Computed values

amorphous HfF4, reaction HfCl2* + F* + HCl(g) → HfCl3* + HF(g) at a top Hf atom (originally bonded to 6 F), in-plane supercell area: 1.39 nm2
functional: rev-vdW-DF2//r2SCAN+rVV10
remark: not checked against measurements; a state may be metastable; one site of one small amorphous model
reaction energy of ligand uptake: 0.41 eV

gaseous WOCl4(SMe2)⁻, doublet, anion of: tetrachloro(dimethyl sulfide)oxotungsten
functional: ωB97X-D3(BJ)
smallest Cl–W–O valence angle: 99 degrees
∠(Cl–W–O)_max: 102 degrees
smallest Cl–W–S valence angle: 79 degrees
∠(Cl–W–S)_max: 80 degrees
oxygen–tungsten–sulfur angle: 179 degrees

Si(111) with one H bonded to every outermost Si atom, etch step Cl(g) → Cl (on the site's own Si), with the surface's Si-Si (the named bond) parted (the first reaction of Cl• near the Si-Si back bond of (*Si)2SiCl2; once the site has reacted with 1 HCl), in-plane supercell area: 1.15 nm2
functional: r2SCAN+rVV10
remark: this method missed its lab check on barriers; a barrierless path may exist; a structure isn't fully relaxed; another bond may react more easily; its electronic state is in doubt; semilocal DFT tends to lower or remove radicals' barriers; the etchant has already bound at the start; the path was followed in a higher electronic state; the saddle may be that of another motion
activation barrier from the start of the path: 0.27 eV

MoHCp2 adsorbed on Mo(321)
functional: rev-vdW-DF2
remark: some starts fell apart, so it may be short-lived
d_Mo–H of the adsorbed species: 1.93 Å

wurtzite gallium nitride in P63mc, nitrogen-nitrogen pair (N_{i}–N_{i}), charge +2, Cs symmetry, local vibrational mode: the 4th highest of 8 found about its light atoms
functional: r2SCAN
remark: the defect has a further local mode, which wasn't calculated
¹⁴N → ¹⁵N isotope shift of the harmonic frequency with both defect N atoms substituted: -3.9 1/cm

gas-phase reaction CaEt2 → CaHEt + C2H4
functional: PBE0-D3(BJ)
remark: not checked against measurements
ΔH_rxn at 298 K: 102.2 kJ/mol
reaction entropy at a temperature of 298 K and a pressure of 1 bar: 142 J/(mol K)

N-Si2Ga dangling bond near the polar GaN/Si3N4 interfaces, 1.1 Å into the amorphous Si3N4 from interface 1, the Ga face, (0001), of GaN against Si3N4, total charge +1, reaction: N-H + H on an anion → bare N + H2
functional: HISS
remark: one path at one site in one model; not checked against measurements
energy of the initial structure minus the summed energies of a lone neutral dangling bond, a gas-phase H2 molecule and a hole at the GaN VB maximum: -4.03 eV

clean Cu2O(111), ordered monolayer of the thiol C7H8S (R-SH → RS* + H*, R = benzyl, H* on a surface anion)
functional: optB88-vdW on rev-vdW-DF2 geometries
remark: this kind of calculation missed its lab check; a non-stoichiometric surface may be more stable; at one density or more, the molecules pull a cation off the surface, and may etch it; at one density or more, includes a rearrangement of the surface
packing density with the lower energy per molecule (3.23 vs. 4.84): 3.23 molecules/nm²

WHCp2 adsorbed on W(110)
functional: rev-vdW-DF2
shortest adsorbate-surface W-W bond length: 2.64 Å
shortest C-W distance (adsorbate C, surface W): 2.20 Å
shortest H-W distance (adsorbate H, surface W): 1.90 Å
longest W-C bond length in the adsorbate: 2.41 Å
d_max(C-C) within the adsorbate: 1.51 Å
d_W–H of the adsorbed species: 1.83 Å

slab model of the orthorhombic Pca21 Hf0.5Zr0.5O2 (101) surface (free-standing, 8 cation layers), c-axis polarization, plane-by-plane Hf/Zr alternation, top and bottom each with 1 × (2 F in place of one O) per 37 Å² cell
functional: PBEsol on r2SCAN+rVV10 geometries
remark: not checked against measurements; it may have no barrier to the lower form; only metastable
difference in vacuum energy level, positively poled face minus negatively poled face: -1.69 eV

HF attack on a Ge(OGeH3)(OH)2-OGeH3 cluster representing GeO2 with Ge–O bond rupture in aqueous medium, plus 3 explicit H2O, etchant conc. 1 M, proceeding associatively
functional: ωB97M-V/SMD//B3LYP-D4
remark: this method missed its lab check
electronic energy of the pre-reaction complex with respect to the separated reactants: -41.1 kJ/mol
relative electronic energy of TS1 (Ge–F formation and 2 H transfers, separated reactants taken as zero): -24.9 kJ/mol
electronic energy change from the separated reactants to the first intermediate (adduct): -47.4 kJ/mol
second-step (H transfer) transition-state electronic energy relative to the reactants at infinite separation: -42.1 kJ/mol
electronic energy of the adduct intermediate IM2 with respect to the separated reactants: -61.5 kJ/mol
third-step (Ge–O bond scission) transition-state electronic energy relative to the reactants at infinite separation: -38.8 kJ/mol

interstitial Ru atom in organosilicate glass (SiCOH) with 25% CH2 bridges, for q = +3, averaged over cells with only the lowest-energy site of each counted
functional: r2SCAN
remark: the glass is a bond-switching model; an electronic state is unsure
q_Bader(Ru): 1.30 e
N↑ − N↓: 2.3 μ_B

fluorine-passivated wurtzite ZnO(10-10) with 11.9 fluorine atoms per nm², etch step *ZnF2 + HF(g) → *ZnF2-F + H (on 1 O) (HF splitting its H-F bond), in-plane supercell area: 1.34 nm2
functional: rev-vdW-DF2//r2SCAN+rVV10
remark: not checked against measurements; an adsorbed atom ends beneath the surface; other bonds change too; the surface is metastable, as it has a lower form
net energy change ΔE from infinitely separated reactants to the lowest-energy product structure found for the same dissociation (whether or not bonded as in the equation): -0.81 eV

amorphous SiO2 (4.1 OH/nm²), etch step (*O)3Si(OH) + FNO(g) → (*O)3SiF + OH(NO)(g) (FNO replacing OH), initial first coordination shell of one Si: four O neighbors at 1.59, 1.61, 1.64, 1.65 Å, in-plane cell area 1.45 nm²
functional: ωB97M-V//r2SCAN+rVV10 with a CCSD(T) cluster correction
remark: not checked against measurements; one patch of a glass that a learned potential made; one site of one small amorphous model; the surface is metastable, as it has a lower form
energy of adsorption before the reaction step (negative if bound): -0.46 eV
reaction energy at infinite separation of both reactants and products: -0.61 eV
ΔE from separated reactants to adsorbed products, prior to desorption: -0.78 eV
desorption energy (E_des) of the gas-phase product: 0.17 eV

amorphous InGaZnO4 of low density (5.24 g/cm³), In atom (bonded to 6 O; 3.51 Å from the defect) at interstitial H (charge +1; as a hydroxyl; nearest metals Ga at 2.3 Å, Zn at 2.6 Å, Zn at 2.8 Å, Ga at 3.3 Å and In at 3.5 Å)
functional: r2SCAN
remark: not checked against measurements; a learned potential made the glass; without the cell's charged background, about 0.2 eV higher per unit of positive charge; with the core hole its sign may differ
initial-state ΔBE(In 1s) vs. the In mean in the defect-free film: 0.06 eV
In 1s BE shift (initial state only, same atom, defective minus pristine): 0.28 eV

2H-aluminum nitride, aluminum interstitial (Al_{i}), charge +2, spin 1/2, about C3v symmetry, nucleus: N with 4 Al at 1.88 to 1.90 Å, 4.72 Å from the atom with the most spin, mean of 3 alike
functional: DD-PBE0 on HSE06 geometries
remark: this charge is never the stable one
¹⁴N nuclear quadrupole coupling constant: 0.09 MHz
net unpaired spin inside the atomic Voronoi polyhedron: 0.004 electrons